Simulation summary

We ran ωB97M-V//ωB97X-D3(BJ) on gaseous MoCl(OEt)⁻ (anion of: chloro(ethoxo)molybdenum) and found that its ground state multiplicity M is 6.
When Hf(NH)Cl* on Hf/N-terminated HfN(100) is calculated with rev-vdW-DF2, the net adsorbate charge (Bader partitioning of the electron density) is -0.61 e, the ΔΦ_ads at an area of 1.03 nm² per adsorbate is 0.48 eV and the highest adsorbate normal-mode frequency (harmonic approximation) is 3445 1/cm.
We ran r2SCAN on an O atom (bonded to 1 In and 2 Ga at 1.84 to 2.34 Å) in amorphous In-Ga-Zn oxide (In:Ga:Zn = 3:1:2) (defect-free, quenched sample 6) (remark: such values missed their lab check; a learned potential made the glass) and found that its ¹⁷O quadrupolar coupling constant C_Q is 4.42 MHz and its quadrupole asymmetry parameter η is 0.61.
When the gas-phase silylation MoHCp(CO)3 + SiH4 → Mo(SiH3)Cp(CO)3 + H2 is calculated with PBE0-D3(BJ)//ωB97X-D3(BJ) (remark: not checked against measurements), the Δ_rH(298 K) is -34.8 kJ/mol.
When the reaction [C5H7O2]* + HfCpCl3 → Cl* + [C5H7O2]Hf(C5H5)Cl2 (HfCpCl3 = trichloro(cyclopentadienyl)hafnium) at a full inhibitor layer of acetylacetone (enol) (bound by Hacac + NH2* → C5H7O2* + NH3; 3.4 per nm²), less one molecule per cell, on amorphous Si3N4 with 4.3×10¹⁴ cm⁻² NH2 and 4.3×10¹⁴ cm⁻² NH (supercell area 1.16 nm², p_gas = 10 Pa) is calculated with transition-state theory on r2SCAN+rVV10 (remark: not checked against measurements; its edge-sharing tetrahedra may be unusually reactive; one patch of a glass that a learned potential made; the slab has a lower form; with estimated vibrations), the log10 of the forward prefactor in s⁻¹ at 250 °C, with the adsorbed state as the initial state is 13.1 and the log k (base 10, k in s⁻¹) for the surface reaction from the adsorbed state at 250 °C is -9.9.
When the reaction HfH* + F* + H2(g) → HfH2* + HF(g) at a top Hf atom (originally bonded to 5 F and 1 O) on non-crystalline HfO2 with 6.7 F atoms per square nanometre (1.19 nm² surface cell) is calculated with ωB97M-V//r2SCAN+rVV10 (remark: not checked against measurements; one patch of a glass that a learned potential made; the surface is metastable, as it has a lower form), the reaction energy of the ligand uptake step is 2.01 eV.
We ran harmonic transition-state theory on RPBE//rev-vdW-DF2 on amidinate ligand loss Al(Me-amd)(CH3)2* → Al(CH3)2* + Me-amd* on mixed Al/Co-terminated CoAl(110) (Me-amd: N,N'-dimethylacetamidinate) (remark: a bond is so stretched that an adsorbate may be little more than its pieces; the barrier may be far too high, as the path may not begin at the reactant's lowest pose) and found that its log₁₀ of the forward rate constant k_f (s⁻¹) at 200 °C is 5.4, its log₁₀ of the forward rate constant k_f (s⁻¹) at 300 °C is 6.5 and its log₁₀ of the forward rate constant k_f (s⁻¹) at 400 °C is 7.2.
When one Kr atom in organosilicate glass (SiCOH) with one methyl group to three Si (modelled as Si30C10O55H30) (at one cell's lowest site, centred 3.22 Å from the nearest atom of the undisturbed glass, closest contact Kr to H 3.28 Å) is calculated with r2SCAN+rVV10 (remark: not checked against measurements; the glass is a bond-switching model), the ΔE_sol (free gas → dissolved state, negative if exothermic) is -0.31 eV and the zero-point correction to the dissolution energy is 0.00 eV.
We ran binary-encounter-Bethe (BEB) theory on Hartree-Fock orbitals with an ωB97M-V threshold on gaseous Ge(OMe) (name: methoxogermanium) (remark: not checked against measurements) and found that its 50 eV total electron ionisation (EI) cross-section is 7.82 Å², its 70 eV total electron ionisation (EI) cross-section is 8.08 Å², its 100 eV total electron ionisation (EI) cross-section is 7.73 Å², its 200 eV total electron ionisation (EI) cross-section is 6.02 Å², its 500 eV total electron ionisation (EI) cross-section is 3.50 Å² and its 1000 eV total electron ionisation (EI) cross-section is 2.11 Å².
When an O atom (bonded to 1 Ga and 2 Zn; 2.84 Å from the defect) at interstitial H (charge -1; as H on metal; nearest metals Ga at 1.6 Å, In at 2.1 Å, In at 2.7 Å, Zn at 3.3 Å and In at 3.4 Å) in InGaZnO4 in the amorphous phase is calculated with r2SCAN (remark: not checked against measurements; a learned potential made the glass; usually not the lowest form at this charge; without the cell's charged background, about 0.2 eV higher per unit of positive charge; with the core hole its sign may differ), the O 1s BE shift (initial state only) vs. mean O BE of the defect-free film is -0.38 eV and the initial-state oxygen 1s core-electron binding energy minus that of the same atom without the defect is 0.09 eV.
We ran LAK on alpha-ThSi2-type LaGe2 (r²SCAN geometry) and found that its ballistic-limit conductance per cross-sectional area, current crossing the (001) plane is 0.441 ×10¹⁵ S/m², its ballistic-limit conductance per cross-sectional area, current crossing the (100) plane is 0.365 ×10¹⁵ S/m², its ballistic-limit conductance per cross-sectional area, current crossing the (110) plane is 0.395 ×10¹⁵ S/m², its ballistic-limit conductance per cross-sectional area, current crossing the (101) plane is 0.380 ×10¹⁵ S/m² and its ballistic-limit conductance per cross-sectional area, current crossing the (111) plane is 0.402 ×10¹⁵ S/m².
We ran PBEsol on Sc,F-codoped polar orthorhombic HfO2 (Pca2₁) with Sc on 6.25% of cation sites and F on 3.12% of anion sites (zero stress, single Hf30Sc2O62F2 SQS cell, homogeneous polarization switching with polar and spacer layers interchanged) (remark: not checked against measurements; another path to the same state is lower) and found that its ΔE_sw (switching barrier) is 99.8 meV per formula unit.
We ran binary-encounter-Bethe (BEB) theory on Hartree-Fock orbitals with an ωB97M-V threshold on gaseous CFBr2I (name: dibromofluoroiodomethane) (remark: not checked against measurements) and found that its maximum total EI cross section is 14.6 Å² and its electron energy at the ionization cross section maximum is 67 eV.
We ran CCSD(T)//ωB97X-D3(BJ) on the dissociation of an isolated SnH3(NH2) molecule into SnH2(NH2) and H⁻ upon capture of a free electron (remark: not checked against measurements) and found that its E_th (thermochemical, 0 K) is 2.39 eV.
When a Ga atom (bonded to 4 O; 3.14 Å from the defect) at an O vacancy (charge 0; the missing O was bonded to 2 In and 1 Ga; nearest metals Ga at 1.5 Å, In at 1.7 Å, In at 2.7 Å, Ga at 3.1 Å and Ga at 3.2 Å) in amorphous In-Ga oxide (In:Ga = 1:1) is calculated with r2SCAN (remark: such values missed their lab check; a learned potential made the glass), the ⁷¹Ga NMR quadrupolar coupling parameter C_Q is 11.3 MHz and the quadrupole asymmetry parameter η is 0.52.
We ran RPBE on r2SCAN geometries on interstitial copper (Cu_i) diffusion in MoSi2 [I4/mmm] (remark: not checked against measurements) and found that its activation energy for migration within the (001) plane is 3.08 eV and its E_m (3D), upper bound is 3.51 eV.